Simulation summary

With r2SCAN+rVV10, we obtain for an Ag (111) coating on wurtzite-type AlN (11−20) an interfacial spacing d of 2.27 angstrom.
With r2SCAN+rVV10, we obtain for an Ag (001) coating on Ca-terminated orthorhombic perovskite-type CaZrO₃ (010) an interfacial spacing d of 2.47 angstrom.